{"compound": "Sn2Zn4SiGeN8", "space_group": "P1", "system": "-2% (001) biaxial strain", "method": "DFT-PBE", "maximum first-shell Zn–neighbour separation r_max [Å]": 2.129, "out-of-plane strain normal to (001) [%]": 1.590}
{"compound": "Zn3Cd4MgO8", "space_group": "Pm", "system": "+1.2% strain applied along the [001] axis", "method": "DFT-r2SCAN", "maximum first-shell Zn–neighbour separation r_max [Å]": 2.003, "mean strain normal to the load axis [%]": -0.478}
{"compound": "ZnMgO2", "space_group": "Pmn2_1", "system": "under 10 GPa pressure", "method": "DFT-PBEsol", "maximum first-shell Zn–neighbour separation r_max [Å]": 1.956, "ΔV/V_0 [%]": -6.367}
{"compound": "Zn2Pb4SeTe5", "space_group": "Pm", "system": "-1.6% (010) biaxial strain", "method": "DFT-PBE", "maximum first-shell Zn–neighbour separation r_max [Å]": 2.728, "out-of-plane strain normal to (010) [%]": 0.887}